{"formula": "Ga7AlSb8", "sg": "Cm", "case": "Sn substituting for Ga (site 5 of 7), 1 in 21", "xc": "r²SCAN", "remark": "doubtful", "ΔE_sub [eV]": 1.06}